{"compound": "CrMnIrSi", "space_group": "F-43m", "method": "PBEsol+DMFT", "long-time d-shell moment in the paramagnet (maximum over sites) [Bohr magnetons]": 2.708, "max. instantaneous d moment [Bohr magnetons]": 3.042}
{"compound": "Ti4Hf3C3N4", "space_group": "I4mm, No. 107", "method": "PBEsol+DMFT", "long-time d-shell moment in the paramagnet (maximum over sites) [Bohr magnetons]": 0.106, "max. instantaneous d moment [Bohr magnetons]": 1.484}
{"compound": "FeCo3Ga2", "space_group": "P4/mmm", "method": "PBEsol+DMFT", "long-time d-shell moment in the paramagnet (maximum over sites) [Bohr magnetons]": 2.525, "max. instantaneous d moment [Bohr magnetons]": 2.748}
{"compound": "MnCN2", "space_group": "R-3m, No. 166", "system": "sulfur at the nitrogen position, on 1 of 16 sublattice sites", "method": "PBEsol+DMFT", "long-time d-shell moment in the paramagnet (maximum over sites) [Bohr magnetons]": 4.778, "max. instantaneous d moment [Bohr magnetons]": 4.801}
{"compound": "NbVAl6", "space_group": "P4/mmm, No. 123", "system": "tungsten at the vanadium position, on 1 of 4 sublattice sites", "method": "PBEsol+DMFT", "long-time d-shell moment in the paramagnet (maximum over sites) [Bohr magnetons]": 0.153, "max. instantaneous d moment [Bohr magnetons]": 1.842}
{"compound": "SrCaCoMoO6", "space_group": "I-4, No. 82", "method": "PBEsol+DMFT", "long-time d-shell moment in the paramagnet (maximum over sites) [Bohr magnetons]": 2.788, "max. instantaneous d moment [Bohr magnetons]": 2.837}
{"compound": "Fe3Co2Pt4Ni", "space_group": "Pmm2, No. 25", "system": "(110) slab, thickness t = 4.3 Å", "method": "PBEsol+DMFT", "long-time d-shell moment in the paramagnet (maximum over sites) [Bohr magnetons]": 2.825, "max. instantaneous d moment [Bohr magnetons]": 2.979}
{"compound": "AlB2-type MnB2", "space_group": "P6/mmm", "method": "PBEsol+DMFT", "long-time d-shell moment in the paramagnet (maximum over sites) [Bohr magnetons]": 1.829, "max. instantaneous d moment [Bohr magnetons]": 2.504}